Computed values

We ran transition-state theory on optB88-vdW//r2SCAN+rVV10 on MoCl5 adsorbed on a full inhibitor layer of butylphosphonic acid (bound by BuPO3H2 + OH* → PC4H10O3* + H2O; 3.4 per nm²), less one molecule per cell, on amorphous SiO<sub>2</sub> with 4.1 OH/nm² (in-plane cell area 1.45 nm²) (remark: not checked against measurements; one patch of a glass that a learned potential made; the slab has a lower form; with estimated vibrations) and found that its Arrhenius activation energy for molecular desorption (400 °C) is 1.81 eV, its log10 of the molecular desorption rate constant in s⁻¹ at 250 °C is 0.1, its log10 of the molecular desorption rate constant in s⁻¹ at 400 °C is 4.0 and its log10 of the molecular desorption rate constant in s⁻¹ at 550 °C is 6.5. When bis(tert-butylimido)bis(dimethylamido)molybdenum adsorbed on a full inhibitor layer of acetylacetone (enol) (bound by Hacac + NH2* → C5H7O2* + NH3; 3.4 per nm²), less one molecule per cell, on a-Si<sub>3</sub>N<sub>4</sub> with 4.3 NH<sub>2</sub>/nm² and 4.3 NH/nm² (in-plane cell area 1.16 nm²) is calculated with transition-state theory on r2SCAN+rVV10 (remark: not checked against measurements; crowded by its periodic images; one patch of a glass that a learned potential made; the slab has a lower form; with estimated vibrations), the Arrhenius activation energy for molecular desorption (250 °C) is 0.77 eV, the lg(A/s⁻¹) for desorption of the undissociated molecule, T = 250 °C is 19.7, the log10 of the molecular desorption rate constant in s⁻¹ at 150 °C is 10.5 and the log10 of the molecular desorption rate constant in s⁻¹ at 250 °C is 12.3. When HfCl4 adsorbed on a full inhibitor layer of benzenethiol (bound by PhSH → C6H5* + S* + ½ H2; 2.0 per nm²) on clean tungsten (110) surface (in-plane cell area 1.48 nm²) is calculated with transition-state theory on optB88-vdW//r2SCAN+rVV10 (remark: not checked against measurements; with estimated vibrations), the Arrhenius activation energy for molecular desorption (250 °C) is 1.17 eV, the log10 of the molecular desorption rate constant in s⁻¹ at 150 °C is 4.3, the log10 of the molecular desorption rate constant in s⁻¹ at 250 °C is 7.0 and the log10 of the molecular desorption rate constant in s⁻¹ at 350 °C is 8.8. When HfCl4 adsorbed on a full inhibitor layer of hexanethiol (bound by HexSH → C6H13S* + ½ H2; 5.7 per nm²), less one molecule per cell, on bare Ru(0001) (1.57 nm² cell) is calculated with transition-state theory on r2SCAN+rVV10 (remark: not checked against measurements; with estimated vibrations), the Arrhenius activation energy for molecular desorption (250 °C) is 0.42 eV, the lg(A/s⁻¹) for desorption of the undissociated molecule, T = 250 °C is 16.5, the log10 of the molecular desorption rate constant in s⁻¹ at 150 °C is 11.5, the log10 of the molecular desorption rate constant in s⁻¹ at 250 °C is 12.5 and the log10 of the molecular desorption rate constant in s⁻¹ at 350 °C is 13.1. When isopropoxodimethylaluminium adsorbed on a full inhibitor layer of acetylacetone (enol) (bound by Hacac + OH* → C5H7O2* + H2O; 3.6 per nm²), less one molecule per cell, on amorphous Al2O3 with 7.2 OH per nm² (1.11 nm² cell) is calculated with transition-state theory on optB88-vdW//r2SCAN+rVV10 (remark: not checked against measurements; a better pose may have been missed; one patch of a glass that a learned potential made; the slab has a lower form; with estimated vibrations), the Arrhenius activation energy for molecular desorption (250 °C) is 1.28 eV, the log10 of the molecular desorption rate constant in s⁻¹ at 150 °C is 5.3, the log10 of the molecular desorption rate constant in s⁻¹ at 250 °C is 8.3 and the log10 of the molecular desorption rate constant in s⁻¹ at 350 °C is 10.2. We ran transition-state theory on optB88-vdW//r2SCAN+rVV10 on bis(cyclopentadienyl)ruthenium adsorbed on a full inhibitor layer of acetic acid (bound by AcOH → C2H3O2* + ½ H2; 5.6 per nm²), less one molecule per cell, on clean (100) surface of TiN (in-plane cell area 1.78 nm²) (remark: not checked against measurements; with estimated vibrations) and found that its Arrhenius activation energy for molecular desorption (250 °C) is 1.11 eV, its log10 of the molecular desorption rate constant in s⁻¹ at 150 °C is 3.0, its log10 of the molecular desorption rate constant in s⁻¹ at 250 °C is 5.6 and its log10 of the molecular desorption rate constant in s⁻¹ at 350 °C is 7.3. We ran transition-state theory on rev-vdW-DF2//r2SCAN+rVV10 on HfCl4 adsorbed on a full inhibitor layer of (dimethylamino)trimethylsilane (bound by SiMe3(NMe2) → SiC5H14N* + ½ H2; 2.0 per nm²), less one molecule per cell, on clean molybdenum (110) surface (in-plane cell area 1.54 nm²) (remark: not checked against measurements; with estimated vibrations) and found that its Arrhenius activation energy for molecular desorption (250 °C) is 2.98 eV, its log10 of the molecular desorption rate constant in s⁻¹ at 150 °C is -18.4, its log10 of the molecular desorption rate constant in s⁻¹ at 250 °C is -11.6 and its log10 of the molecular desorption rate constant in s⁻¹ at 350 °C is -7.0. When aniline adsorbed on hydroxylated monoclinic HfO2(-111), with 2.3 terminal OH and 2.3 bridging OH per nm² (1.31 nm² cell) is calculated with transition-state theory on rev-vdW-DF2//r2SCAN+rVV10 (remark: not checked against measurements), the Arrhenius activation energy for molecular desorption (250 °C) is 1.35 eV, the log10 of the molecular desorption rate constant in s⁻¹ at 150 °C is 2.0, the log10 of the molecular desorption rate constant in s⁻¹ at 250 °C is 5.1, the log10 of the molecular desorption rate constant in s⁻¹ at 350 °C is 7.1 and the log10 of the molecular desorption rate constant in s⁻¹ at 450 °C is 8.6. We ran transition-state theory on r2SCAN+rVV10 on MoCl5 adsorbed on a full inhibitor layer of pyridine (bound by pyridine → C5H4N* + H*; 3.8 per nm²), less one molecule per cell, on clean (001) surface of C54-TiSi<sub>2</sub> (in-plane cell area 1.57 nm²) (remark: not checked against measurements; the slab has a lower form; with estimated vibrations) and found that its Arrhenius activation energy for molecular desorption (400 °C) is 3.99 eV, its lg(A/s⁻¹) for desorption of the undissociated molecule, T = 400 °C is 19.4, its log10 of the molecular desorption rate constant in s⁻¹ at 250 °C is -19.1, its log10 of the molecular desorption rate constant in s⁻¹ at 400 °C is -10.5 and its log10 of the molecular desorption rate constant in s⁻¹ at 550 °C is -5.1.